Calculated properties

Within HSE, CsRb2ZnH5 [I4/mcm] is found to have a calculated direct gap Eg^dir of 3.88 eV and a calculated band gap with SOC of 3.87 eV.
Within HSE, Mg2CdO3 [P-3m1, trigonal] is found to have a calculated direct gap Eg^dir of 3.81 eV and a calculated band gap with SOC of 3.65 eV.
ZnSnP2 [P-4m2] was studied in GW (G₀W₀@r²SCAN), where its calculated direct gap Eg^dir equals 1.40 eV, its Z factor at the valence band edge equals 0.76, its spectral weight of the quasiparticle peak at the CBM equals 0.78, its calculated band gap with SOC equals 1.36 eV and its calculated smallest direct gap including spin–orbit coupling (SOC) equals 1.38 eV. When ZnSnP2 (I-42d) is measured, the band gap is 1.66 eV. When ZnSnP2 (chalcopyrite, I-42d) is measured, the band gap is 1.66 eV (at Γ).
Within HSE, PbMoO3(SeO3) [P-1] is found to have a calculated direct gap Eg^dir of 3.31 eV, a calculated band gap with SOC of 3.09 eV and a calculated smallest direct gap including spin–orbit coupling (SOC) of 3.27 eV.
Within r²SCAN+U, Ba2Mn(HPO4)2(H2PO4)2 [P21/c, monoclinic] is found to have a calculated direct gap Eg^dir of 4.82 eV.
Within HSE, NaAg(BF4)2 [R-3, rhombohedral] is found to have a calculated direct gap Eg^dir of 6.14 eV, a calculated band gap with SOC of 6.00 eV and a calculated smallest direct gap including spin–orbit coupling (SOC) of 6.00 eV.
NaScCr2O8·2H2O [C2/c, monoclinic] was studied in HSE, where its calculated direct gap Eg^dir equals 4.20 eV and its calculated band gap with SOC equals 4.19 eV.
Within HSE, K3SbO4 [P2/c] is found to have a calculated direct gap Eg^dir of 3.86 eV, a calculated band gap with SOC of 3.73 eV and a calculated smallest direct gap including spin–orbit coupling (SOC) of 3.86 eV.
Within HSE, La3LuZr4O14 [R-3m, rhombohedral] is found to have a calculated direct gap Eg^dir of 5.14 eV and a calculated band gap with SOC of 5.09 eV.
Within HSE, AcNbVO6 [C2, monoclinic] is found to have a calculated direct gap Eg^dir of 3.05 eV and a calculated band gap with SOC of 3.01 eV.
Within HSE, Tl2Sc2UTe6 [C2/m, monoclinic] is found to have a calculated direct gap Eg^dir of 1.30 eV.
CoTh6Cl15 [Im-3m] was studied in HSE, where its calculated direct gap Eg^dir equals 1.42 eV, its calculated band gap with SOC equals 1.16 eV and its calculated smallest direct gap including spin–orbit coupling (SOC) equals 1.16 eV.
Within HSE, Rb2SnBr2Cl4 [I4/mmm, tetragonal] is found to have a calculated direct gap Eg^dir of 3.07 eV, a calculated band gap with SOC of 2.96 eV and a calculated smallest direct gap including spin–orbit coupling (SOC) of 2.96 eV.
Rb2NaGaBi2 [Ibam] was studied in HSE, where its calculated direct gap Eg^dir equals 0.71 eV, its calculated band gap with SOC equals 0.15 eV and its calculated smallest direct gap including spin–orbit coupling (SOC) equals 0.15 eV.
Within HSE, C5H9N2NaO6 [P-1, triclinic] is found to have a calculated direct gap Eg^dir of 2.99 eV and a calculated band gap with SOC of 2.96 eV.
Within HSE, DyCuS2 [Pnma, orthorhombic] (remark: 4f levels left out) is found to have a calculated direct gap Eg^dir of 2.67 eV.
Within HSE, LaMnPoO6 [C2/c, monoclinic] is found to have a calculated direct gap Eg^dir of 2.03 eV and a calculated band gap with SOC of 2.07 eV.
Mn3OF5 [C2/m, monoclinic] was studied in r²SCAN+U, where its calculated direct gap Eg^dir equals 1.34 eV.
Within HSE, Ca5Co3Si4O16 [P-1] is found to have a calculated direct gap Eg^dir of 4.72 eV.
Within HSE, Fr2TlF5 [P4/mmm] is found to have a calculated direct gap Eg^dir of 4.99 eV, a calculated band gap with SOC of 4.97 eV and a calculated smallest direct gap including spin–orbit coupling (SOC) of 4.97 eV.
Within HSE, RbAgNpSe3 [Cmcm, orthorhombic] is found to have a calculated direct gap Eg^dir of 1.69 eV.
Cs2HgB9Se9 [P-1, triclinic] was studied in HSE, where its calculated direct gap Eg^dir equals 2.88 eV, its calculated band gap with SOC equals 2.86 eV and its calculated smallest direct gap including spin–orbit coupling (SOC) equals 2.88 eV.
Rb3Tl2Br9 [P-3m1, trigonal] was studied in HSE, where its calculated direct gap Eg^dir equals 0.86 eV, its calculated band gap with SOC equals 0.68 eV and its calculated smallest direct gap including spin–orbit coupling (SOC) equals 0.74 eV.
Rb2AgRuBr6 [C2/m, monoclinic] was studied in HSE, where its calculated direct gap Eg^dir equals 1.83 eV.